Calculated properties

r²SCAN+rVV10 run on C14H14Cu2I2N4 (P-1) finished: calculated spin-orbit-corrected direct band-gap energy = 1.34 eV
r²SCAN+rVV10 run on C32H28CaO14PbS4 (C2/m, #12) finished: calculated spin-orbit-corrected direct band-gap energy = 2.64 eV
r2SCAN run on PbBiIO6 (P312, #149) finished: calculated spin-orbit-corrected direct band-gap energy = 2.08 eV
r2SCAN run on Ag2Hg2Te3O12 (P2_1/c, #14) finished: calculated spin-orbit-corrected direct band-gap energy = 0.50 eV
r²SCAN+rVV10 run on Sr2AuP (R-3m, #166) finished: calculated spin-orbit-corrected direct band-gap energy = 0.56 eV
r²SCAN+rVV10 run on YAuSnTe3 (P2_1/m, #11) finished: calculated spin-orbit-corrected direct band-gap energy = 0.69 eV
r²SCAN+rVV10 run on Rb2LiAlSb2 (Ibam, #72) finished: calculated spin-orbit-corrected direct band-gap energy = 1.41 eV
r2SCAN run on SrNbSbO6 (P-31c, #163) finished: calculated spin-orbit-corrected direct band-gap energy = 3.44 eV
r²SCAN+rVV10 run on CsRb2Tl3Cl6 (C2/m) finished: calculated spin-orbit-corrected direct band-gap energy = 3.67 eV
r2SCAN run on Ba2Be2HfO6 (R-3m, #166) finished: calculated spin-orbit-corrected direct band-gap energy = 5.27 eV
r²SCAN+rVV10 run on RbK3Ag2Bi2 (Pm) finished: calculated spin-orbit-corrected direct band-gap energy = 1.17 eV
r²SCAN+rVV10 run on K2HfTeSe2 (Cmcm) finished: calculated spin-orbit-corrected direct band-gap energy = 1.30 eV